DFT results

## monoclinic potassium bismuth niobium selenide KBi2NbSe6 [C2/m]
r2SCANh results
remark: doubtful
calculated smallest direct gap: 0.755 eV

## In4AlP4Sb [Imm2]
r2SCAN results
calculated smallest direct gap: 0.695 eV

## monoclinic Hg2Be3Se3Te2 [Cm], uniaxially strained by +1% along [010]
GW (G0W0@r2SCAN) results
calculated smallest direct gap: 1.614 eV

## tetragonal OCl2 [I41/amd], 0.5 GPa
HSEsol results
calculated smallest direct gap: 3.066 eV